formula; symmetry; method; remark; result
MnZnSe2; P-4m2; r2SCAN+rVV10; not the ground state; "hole conductivity effective mass (directional harmonic mean) 0.389 m0; G_VRH 16.10 GPa; aggregate Young's modulus Y (VRH) 40.03 GPa; C11 68.50 GPa; C12 24.95 GPa; C13 19.30 GPa"
CuInSiSe4; I-4; LDA; -; hole conductivity effective mass (directional harmonic mean) 0.286 m0
Li2CaOSe; P4/mmm; LDA; -; hole conductivity effective mass (directional harmonic mean) 0.632 m0
Cd5S2Se2Te; Imm2; r2SCAN; doubtful; hole conductivity effective mass (directional harmonic mean) 0.299 m0
Ba2Ag2SeTeBr2; P4mm; SCAN; -; hole conductivity effective mass (directional harmonic mean) 0.803 m0
Sc2B2O4SeS; Cm; AK13; doubtful; hole conductivity effective mass (directional harmonic mean) 1.300 m0
KNa2As; Fm-3m; WC; -; hole conductivity effective mass (directional harmonic mean) 0.196 m0
Na2Hf2O5; C2/m; LDA+U; doubtful; hole conductivity effective mass (directional harmonic mean) 3.056 m0
half-Heusler HfPtGe; F-43m; r2SCAN; -; hole conductivity effective mass (directional harmonic mean) 0.306 m0
Pb2GaNbO6; I4/m; r2SCAN; doubtful; hole conductivity effective mass (directional harmonic mean) 0.521 m0
SnGeO3; R3; rVV10; -; "hole conductivity effective mass (directional harmonic mean) 1.079 m0; G_VRH 23.55 GPa; aggregate Young's modulus Y (VRH) 60.20 GPa; frequency of the highest optical mode at Γ in the computed cell 609.6 cm-1; mixing enthalpy with respect to R-3 Sn2O3 and R-3 Ge2O3 14.77 meV per atom; ν_VRH 0.278"
Li2TlGaTe4; I-4; PBEsol; -; "hole conductivity effective mass (directional harmonic mean) 0.364 m0; G_VRH 10.46 GPa; aggregate Young's modulus Y (VRH) 27.72 GPa; C11 34.30 GPa; C12 19.77 GPa"
NbRhSi; F-43m; r2SCAN; -; "hole conductivity effective mass (directional harmonic mean) 0.411 m0; G_VRH 84.06 GPa; aggregate Young's modulus Y (VRH) 221.2 GPa; C11 282.8 GPa; C12 159.1 GPa"
Ga3BP4; R3m; r2SCAN+D3(BJ)-ATM; -; hole conductivity effective mass (directional harmonic mean) 0.237 m0
SrMgTe2; R-3m; WC; -; hole conductivity effective mass (directional harmonic mean) 0.294 m0
Ga3SeS2; P-1; r2SCAN+D3(BJ); -; "hole conductivity effective mass (directional harmonic mean) 0.414 m0; frequency of the highest optical mode at Γ in the computed cell 351.4 cm-1; mixing enthalpy with respect to R-3m GaS and R-3m GaSe 2.698 meV per atom"
LuInC3N6; R3; r2SCAN; -; "hole conductivity effective mass (directional harmonic mean) 1.474 m0; frequency of the highest optical mode at Γ in the computed cell 2099 cm-1; mixing enthalpy with respect to R32 Lu2C3N6 and R32 In2C3N6 0.373 meV per atom"
In3GaAlP5; Cm; rev-vdW-DF2; -; hole conductivity effective mass (directional harmonic mean) 0.174 m0
BiSbSeTe2; C2/m; HSE06+D3(BJ); doubtful: the gap is so narrow that the bands may be inverted; hole conductivity effective mass (directional harmonic mean) 0.055 m0
Sr4SnS5; I4/mmm; r2SCAN; -; hole conductivity effective mass (directional harmonic mean) 0.169 m0
In6Te3Se2S; P1; HSE06+D3(BJ); doubtful: it relaxed to a cell whose proportions differ from the given one's by over 8%; "hole conductivity effective mass (directional harmonic mean) 0.265 m0; G_VRH 20.79 GPa; aggregate Young's modulus Y (VRH) 52.20 GPa; frequency of the highest optical mode at Γ in the computed cell 263.5 cm-1; mixing enthalpy with respect to Cm In2TeSe and Cm In2TeS 0.054 meV per atom; ν_VRH 0.255"
Ca4PCl5; C2/m; PBEsol; doubtful; hole conductivity effective mass (directional harmonic mean) 0.776 m0
In3Ga2P2Sb3; C2; r2SCAN; -; hole conductivity effective mass (directional harmonic mean) 0.085 m0
YScGaN3; P3m1; r2SCAN; -; hole conductivity effective mass (directional harmonic mean) 0.681 m0